compound  space group  case  method  remark  result  experimental value
reaction CH3Cl* → CH3* + Cl* on Si-terminated ZrSi2(021) (axes c < a < b)  -  -  RPBE//rev-vdW-DF2  -  barrier height from the adsorbed reactant to the transition state 0.46 eV; E_TS relative to the gas-phase reactant 0.55 eV  -
fcc Cu symmetric tilt Σ5 (310)/[001] GB with S solute  -  substituting on the most open Cu site, one solute atom per 0.81 nm²  DFT-r2SCAN  this method missed its lab check  energy of the segregated solute minus that of the solute on a substitutional site in bulk Cu -0.40 eV  -
Al  Fm-3m, #225  complex of off-centre F_Al with one H interstitial, 108-site supercell, 3.05 Å apart, sharing no host neighbours, F beside 3 Al, H beside 3 Al  DFT-r2SCAN  -  nearest H–Al separation 1.84 Å  -
gas-phase ion-pair formation e⁻ + BMeBr → BBr⁻ + CH3⁺ + e⁻  -  -  PBE0-D3(BJ)//ωB97X-D3(BJ)  not checked against measurements  thermodynamic threshold energy at 0 K 12.74 eV  -
Mg segregated to the coincidence interface between Mo(001) and TiN(001)  -  one solute atom per 0.79 nm², matched at 8:9 surface cells, rotated by 45°, TiN strained by -0.7% and -0.7%  DFT-r2SCAN  this method missed its lab check; an idealized interface, with no sites tried inside the TiN  ΔW_sep per solute atom (Rice-Wang), solute on the TiN fracture surface, negative for embrittlement 1.09 eV; change in work of separation per unit area, solute on the TiN fracture surface 0.22 J m-2  -
adsorbed Ru monomer on ML 1T-HfS2  -  -  HSE06//r2SCAN+rVV10  the same calculation in r2SCAN+rVV10 missed its lab check on barriers  lowest-barrier direction's hop activation energy 1.263 eV  -
gas-phase dissociative electron attachment e⁻ + 2-C4F8 → CF3CFCF⁻ + CF3  -  parent molecule: (E)-octafluoro-2-butene  PBE0-D3(BJ)//ωB97X-D3(BJ)  not checked against measurements  thermodynamic threshold energy at 0 K 1.67 eV  -
gas-phase reaction Ta(NtBu)(OtBu)3 → Ta(NtBu)(OH)(OtBu)2 + Me2C=CH2  -  -  transition-state theory on r2SCAN-D4//PBE0-D3(BJ)  not checked against measurements  log10 of the HPL rate constant k∞ in s⁻¹ at 200 °C -9.3; log10 of the HPL rate constant k∞ in s⁻¹ at 300 °C -5.1; log10 of the HPL rate constant k∞ in s⁻¹ at 400 °C -2.1  -
reaction MoHCp(CO)3(g) + 3/4 chd(g) → Mo(s) + 3/4 C6H6(g) + CpH(g) + 3/8 CH2CHCCH(g) + 3/2 CO2(g)  -  chd: 1,3-cyclohexadiene  RPBE//rev-vdW-DF2  this method missed its lab check, putting depositions too far uphill  reaction energy (electronic) -0.18 eV; reaction free energy at 200 °C with each gas at 1 bar -1.33 eV; reaction free energy at 300 °C with each gas at 1 bar -1.57 eV; reaction free energy at 400 °C with each gas at 1 bar -1.80 eV  -
Cr solute at the (10-12)[1-210] symmetrical tilt grain boundary in hcp Ru  -  most stable site, one solute atom per 0.69 nm²  DFT-r2SCAN  -  shortest Cr-Ru distance from the solute 2.48 Å; net Bader charge of the Cr solute 0.81 e; local magnetic moment of the Cr solute from Hirshfeld analysis 1.06 μ_B; Cr solute Voronoi volume 12.5 Å^3  -
wurtzite InN, 180° domain wall, (21-30) wall plane  -  an IDB* with a kink every 2½ cells, whose step moves those kinks, at +2% biaxial strain across the polar axis  r2SCAN+rVV10  not checked against measurements; one structure has almost no gap  domain wall energy per unit area 226.1 mJ/m²; E_a for one-step motion of the whole domain wall, per unit area 105.2 mJ/m²  -
Ni2Si(101) surface  Pnma, #62  outer planes as cut: Ni/Ni/Si/Ni at depths of 0.0/0.9/1.1/1.4 Å, axes: 5.0 × 3.7 × 7.0 Å  RPBE//rev-vdW-DF2  not checked against measurements  work function Φ 4.47 eV  Ni2Si (Pnma): work function 4.9 eV
gas-phase dissociation SiMe2(OH) → SiMe(OH) + CH3  -  -  r2SCAN-D4//ωB97X-D3(BJ)  not checked against measurements  ΔE_diss(0 K) 2.33 eV  -
wurtzite-type ZnO with magnesium substituted on 8.33% of the cation sites  -  stress-free, one quasi-random Zn44Mg4O48 cell, single domain  DFT-r2SCAN  the same calculation in r2SCAN+rVV10 missed its lab check  piezoelectric charge coefficient (d33) 12.0 pm/V; piezoelectric charge coefficient (d31) -5.9 pm/V; piezoelectric charge coefficient (d15) -12.5 pm/V; effective piezoelectric coefficient d33,f of a clamped film along c 5.97 pm/V  -
RuAl(110) surface carrying 1.0 Cl atoms per nm² on its terrace  -  etch step *AlCl2 + *Cl → AlCl3(g) (the Al is an adatom, and takes Cl from the terrace), 1.00 nm² cell  transition-state theory on RPBE//r2SCAN+rVV10  not checked against measurements; its electronic state is in doubt; r2SCAN+rVV10's magnetism here may be an artefact; the products lie above the transition state  log10 of the rate constant of the barrier-crossing step at 25 °C, with k in s⁻¹ 8.3; log10 of the rate constant of the barrier-crossing step at 250 °C, with k in s⁻¹ 10.2; log10 of the rate constant of the barrier-crossing step at 600 °C, with k in s⁻¹ 11.2  -
reaction cyclo[CH2CH2CH2CHCHCH]* → chd* + H* on Si-terminated C49-TiSi2(021) (axes a < c < b)  -  chd: 1,3-cyclohexadiene  harmonic transition-state theory on rev-vdW-DF2  this method missed its lab check on barriers; the surface itself rearranges  log10(k_f/s⁻¹) at 200 °C 3.2; log10(k_f/s⁻¹) at 300 °C 5.1; log10(k_f/s⁻¹) at 400 °C 6.5  -
the aqueous cleavage of the Si-Ge bond of SiH(GeH3)(OH)-GeH3 (a cluster model of SiGe) by F⁻  -  3 further explicit waters, etchant at 1 mol/L, associative path  LC-ωPBE-D3(BJ)/SMD//B3LYP-D4  this method missed its lab check  reactant-complex free energy at 25 °C, referenced to the free reactants 23.3 kJ mol⁻¹; activation free energy from the separated reactants to the first transition state (Si–F bond formation) at 25 °C 47.6 kJ mol⁻¹; ΔG for forming the first intermediate, an adduct, from the separate reactants at 25 °C 37.8 kJ mol⁻¹; Gibbs free energy of TS2 (Si–Ge bond cleavage) relative to the separated reactants at 25 °C 61.2 kJ mol⁻¹; relative Gibbs energy ΔG of INT2 (bond cleaved, incoming group bound to the central atom, 25 °C, separated reactants as zero) 54.3 kJ mol⁻¹; G_rel of the 3rd TS (H transfer, T = 25 °C, zero at separated reactants) 57.9 kJ mol⁻¹  -
the gas-phase dissociative electron attachment e⁻ + AsF2Br → AsF2 + Br⁻  -  -  PBE0-D3(BJ)//ωB97X-D3(BJ)  not checked against measurements  thermodynamic threshold energy at 0 K -0.37 eV  -
O vacancy near the interface in HfO2/SiO2/Si(001)  -  4.5 Å into the amorphous HfO2 from interface 2, the first interface of SiO2 with HfO2, total charge 0, reaction: the O vacancy + H2 → 2 H on its cations  DFT-r2SCAN  one path at one site in one model; not checked against measurements  E_TS − E_IS 0.27 eV; back-reaction barrier, E_b,rev 1.93 eV; ΔE_rxn -1.66 eV  -
aqueous Si-Si bond oxidation with H2O2 as the oxidant in the SiH2(OH)-Si(GeH3)3 cluster used to model SiGe  -  3 further explicit waters, etchant at 1 mol/L, multistep oxidation  ωB97M-V/SMD//B3LYP-D4  this method missed its lab check; the change with temperature is unreliable  ΔG‡ at 80 °C (maximum rise in G from the reactants or any prior minimum) 108.9 kJ mol⁻¹; log10 of the per-bond transition state theory rate in s⁻¹ at 80 °C in 1 M etchant -3.2  -
monoclinic HfO2  P21/c, #14  Mo(i) center, net spin 1 μB at charge -3 and 0 μB at charge -4  DD-r2SCAN + one-dimensional multiphonon theory with HSE06 coupling  one charge is never the lowest (negative U); the repulsion is overstated; such values missed their lab check badly, and real capture can be far faster  direct nonradiative multiphonon electron capture cross section at T = 300 K, initial charge state -3 1.7e-22 cm²  -
clean Si(100)-p(2×2) surface with asymmetric dimers  -  F atom (in BF2; bonded to B; one of 2 alike) of reacted BF3 (split into BF2 (on Si) and F (on Si)), coverage 0.85 per nm²  r2SCAN+rVV10  other products may be lower  interatomic distance between bonded F and B atoms 1.32 Å; vertical distance above the highest heavy atom of the adsorbate-free surface 2.6 Å  -
W–O bond cleavage in WO2(OH)-OWO2OH (a cluster model of WO3) by OH⁻ in aqueous solution  -  6 further explicit waters, etchant at 1 mol/L, hydrolysis  ωB97M-V/SMD//B3LYP-D4  this method missed its lab check; includes the metal's uptake of water; the metal may hold too few waters; forms with a further bridge, which can be much lower, were left out  reactant-complex free energy at 25 °C, referenced to the free reactants -94.0 kJ mol⁻¹; free energy change from the separate reactants to the W-O bond-breaking transition state at 25 °C -77.7 kJ mol⁻¹; Gibbs energy ΔG of the post-reactive complex relative to the reactants at infinite separation (25 °C) -85.3 kJ mol⁻¹  -
amorphous Al2O3 with 7.2×10¹⁴ OH/cm²  -  reaction O-[C3H7Cl2Si]* + MoCl5 → O-MoCl4* + [C3H7Cl2Si]Cl at a full inhibitor layer of trichloro(propyl)silane (bound by Si(nPr)Cl3 + H* → SiC3H7Cl2* + HCl; 2.7 per nm²), 1.11 nm² cell  r2SCAN+rVV10  one patch of a glass that a learned potential made; the slab has a lower form  partial charge of the reacting O atom at the transition state from Bader analysis -1.26 e; partial charge of the reacting Si atom at the transition state from Bader analysis 2.91 e; partial charge of the reacting Mo atom at the transition state from Bader analysis 2.19 e; partial charge of the reacting Cl atom at the transition state from Bader analysis -0.67 e  -
romarchite (SnO)  -  Cr(i) center  r2SCAN+rVV10  this charge state isn't settled  QTAIM charge of the Cr atom with the defect in the 0 charge state 1.36 e  -
aqueous-phase attack of the H2F3⁻ ion that cleaves the Si–N bond of Si(NHSiH3)3-NH2 (a cluster representing silicon nitride)  -  3 further explicit waters, etchant at 1 mol/L, associative path  r2SCAN-D4/SMD//B3LYP-D4  this method missed its lab check; the change with temperature is unreliable; ωB97M-V's Si-N barriers are far below those from measured etch rates  log10 of the per-bond transition state theory rate in s⁻¹ at 80 °C in 1 M etchant 8.9  -
(001)-(2×1) surface of Si0.75Ge0.25 strained to silicon (−1.0%), hydrogen-terminated away from the reaction site  -  reaction SiH2Cl2(g) → SiH2Cl* + Cl* (dissociative adsorption; SiH2Cl goes to the Ge atom and Cl to the Si atom) at the two atoms of one dimer (bare Si and bare Ge), 2.36 nm² cell  transition-state theory on HSE06-D3(BJ)//r2SCAN+rVV10  r2SCAN+rVV10 missed its lab check on barriers; a barrierless path may exist; one random arrangement of the alloy  log10 k (s⁻¹) for barrier crossing from the adsorbed state, 800 °C 11.1; log10 k (s⁻¹) for barrier crossing from the adsorbed state, 1000 °C 11.2  -
D023 Al3Zr(114) / 7.7 O atoms per nm² / D023 Al3Zr(114) junction  -  listed from the bottom up, close-packed rows parallel, the two leads aligned  DFT-r2SCAN  an idealized interface  q_Bader(O), interlayer average -1.75 e; shortest O-Al contact 1.75 Å; shortest O-Zr contact 2.12 Å  -
gas-phase reaction VO(OiPr)3 → VO(OiPr)2 + OiPr  -  -  ωB97M-V//PBE0-D3(BJ)  not checked against measurements; unsure, as CCSD(T) disagrees  bond dissociation enthalpy at 298 K 344.9 kJ mol⁻¹; Gibbs free energy of reaction at 298 K and 1 bar 273 kJ mol⁻¹; Gibbs free energy of reaction at 500 K and 1 bar 223 kJ mol⁻¹; Gibbs free energy of reaction at 700 K and 1 bar 174 kJ mol⁻¹  -
reaction Co(iPr-amd)* → Co(CH3CH(CH2)NC(CH3)NCH(CH3)CH3)* + H* on Co(0001)  -  iPr-amd: N,N'-diisopropylacetamidinate  optB88-vdW//rev-vdW-DF2  this method puts whole depositions too far uphill  reaction energy E_rxn, non-interacting separate adsorbates 0.04 eV  -
F_O in amorphous In-Ga-Zn-O (In:Ga:Zn = 2:1:2)  -  at an O site originally bonded to Zn at 1.93 Å, Zn at 1.93 Å, In at 2.16 Å, In at 2.22 Å, Fermi level at the conduction band minimum, against ½F2 and ½O2  DFT-HSE06  a learned potential made the glass; not checked against measurements; one site in one model; includes a lasting rearrangement of the glass  defect formation energy, q = -1 1.11 eV  -
AlCl3 adsorption complex on clean W(110)  -  coverage 0.88 per nm², intact  vdW-DF2  the same calculation in r2SCAN+rVV10 missed its lab check; at best metastable, as a reacted form is lower in r2SCAN+rVV10  E_ads (vs. ½ Al2Cl6) -1.17 eV  -